protonolysis reaction BBrF₂(g) + HF(g) → BF₃(g) + HBr(g) by CCSD(T)//ωB97X-D3(BJ) (remark: the same calculation in ωB97M-V missed its lab check on activation energies; its basis overbinds saddles with such heavy atoms, so the barrier is probably too low) → enthalpy of activation at 298 K (singlet pathway, from separated reactants) 46.1 kJ mol⁻¹
gas-phase abstraction SiH(N(CH3)2)3 + NH2 → SiH(N(CH2)(CH3))(N(CH3)2)2 + NH3 by r2SCAN-D4//ωB97X-D3(BJ) (remark: the same calculation in ωB97M-V missed its lab check on activation energies) → enthalpy of activation at 298 K (doublet pathway, from separated reactants) -17.1 kJ mol⁻¹
homogeneous gas reaction BBr₃ + GeH₃ → BBr₂ + GeH₃Br (abstraction route) by r2SCAN-D4//ωB97X-D3(BJ) (remark: the same calculation in ωB97M-V missed its lab check on activation energies; the saddle lies below the separated products) → enthalpy of activation at 298 K (doublet pathway, from separated reactants) 48.7 kJ mol⁻¹
protonolysis reaction GeH₃I(g) + HI(g) → GeH₂I₂(g) + H₂(g) by CCSD(T)//ωB97X-D3(BJ) (remark: the same calculation in ωB97M-V missed its lab check on activation energies; its basis overbinds saddles with such heavy atoms, so the barrier is probably too low) → enthalpy of activation at 298 K (singlet pathway, from separated reactants) 156.6 kJ mol⁻¹
the gas-phase protolysis Sn(CH3)2Cl2 + HCl → Sn(CH3)Cl3 + CH4 by ωB97M-V//ωB97X-D3(BJ) (remark: this method missed its lab check on activation energies) → enthalpy of activation at 298 K (singlet pathway, from separated reactants) 116.8 kJ mol⁻¹
Rh(CH₂CHCH₂)(CO)₂ + N₂O → RhO(CH₂CHCH₂)(CO)₂ + N₂ (O transfer, gas phase) by ωB97M-V//ωB97X-D3(BJ) (remark: this method missed its lab check on activation energies; part of the path wasn't followed, so the barrier may be higher; a far lower saddle may exist) → enthalpy of activation at 298 K (singlet pathway, from separated reactants) 183.0 kJ mol⁻¹
the gas-phase abstraction Rh(C2H4)2(acac) + Br → Rh(CH3C(O)CHC(CH2)O)(C2H4)2 + HBr, acac: acetylacetonate by PW6B95-D3(BJ)//ωB97X-D3(BJ) (remark: the same calculation in ωB97M-V missed its lab check on activation energies; the saddle lies below the separated products) → enthalpy of activation at 298 K (doublet pathway, from separated reactants) 20.0 kJ mol⁻¹
protonolysis reaction In(CH₃)I₂(g) + HI(g) → InI₃(g) + CH₄(g) by r2SCAN-D4//ωB97X-D3(BJ) (remark: the same calculation in ωB97M-V missed its lab check on activation energies) → enthalpy of activation at 298 K (singlet pathway, from separated reactants) 31.8 kJ mol⁻¹
the gas-phase protolysis Pt(CH3)(NH2)(CO)2 + NH3 → Pt(NH2)2(CO)2 + CH4 by CCSD(T)//ωB97X-D3(BJ) (remark: the same calculation in ωB97M-V missed its lab check on activation energies; its basis overbinds saddles with such heavy atoms, so the barrier is probably too low) → enthalpy of activation at 298 K (singlet pathway, from separated reactants) 213.0 kJ mol⁻¹
protonolysis reaction AlH(CH₃)Cl(g) + HCl(g) → AlHCl₂(g) + CH₄(g) by PW6B95-D3(BJ)//ωB97X-D3(BJ) (remark: the same calculation in ωB97M-V missed its lab check on activation energies) → enthalpy of activation at 298 K (singlet pathway, from separated reactants) 4.0 kJ mol⁻¹
the gas-phase protolysis SiCl4 + CH3C(O)OH → SiCl3OC(CH3)(O) + HCl by PW6B95-D3(BJ)//ωB97X-D3(BJ) (remark: the same calculation in ωB97M-V missed its lab check on activation energies; part of the path wasn't followed, so the barrier may be higher) → enthalpy of activation at 298 K (singlet pathway, from separated reactants) 58.2 kJ mol⁻¹
gas-phase protolysis Cu(hfac)(vtms) + HI → Cu(vtms)I + Hhfac, Hhfac: hexafluoroacetylacetone (enol), hfac: hexafluoroacetylacetonate, vtms: vinyltrimethylsilane, SiC5H12 by ωB97M-V//ωB97X-D3(BJ) (remark: this method missed its lab check on activation energies) → enthalpy of activation at 298 K (singlet pathway, from separated reactants) 6.6 kJ mol⁻¹
gas-phase reaction between W(CH₃)₆ and atomic O yielding W(CH₂)(CH₃)₅ and OH by abstraction by ωB97M-V//ωB97X-D3(BJ) (ωB97X-V for some structures) (remark: this method missed its lab check on activation energies) → enthalpy of activation at 298 K (triplet pathway, from separated reactants) -1.6 kJ mol⁻¹
gas-phase abstraction by an O atom from Ru(C4H6)(PhEt) giving Ru(cyclo[C(CH₂CH₂)CHCHCHCHCH])(CH₂CHCHCH₂) and OH, PhEt: ethylbenzene by PW6B95-D3(BJ)//ωB97X-D3(BJ) (ωB97X-V for some structures) (remark: the same calculation in ωB97M-V missed its lab check on activation energies; the saddle lies below the separated products) → enthalpy of activation at 298 K (triplet pathway, from separated reactants) -104.7 kJ mol⁻¹
gas-phase oxidative addition of CH₃OH to CuI to form CuH(CH₃O)I by PBE0-D3(BJ)//ωB97X-D3(BJ) (remark: the same calculation in ωB97M-V missed its lab check on activation energies) → enthalpy of activation at 298 K (triplet pathway, from separated reactants) 255.3 kJ mol⁻¹
gas-phase abstraction Ta((CH3)3CN)(N(CH3)2)3 + CH3 → Ta((CH3)3CN)(CH3NCH2)(N(CH3)2)2 + CH4 by r2SCAN-D4//ωB97X-D3(BJ) (remark: the same calculation in ωB97M-V missed its lab check on activation energies) → enthalpy of activation at 298 K (doublet pathway, from separated reactants) 17.3 kJ mol⁻¹